First-principles data

Compound; Space group; Theory; Splitting of the top two valence bands [eV]
SrAg2GeO4; I222, #23; r2SCAN; 1.68
cation-ordered rock-salt Li3NbO4; -; r2SCAN; 0.00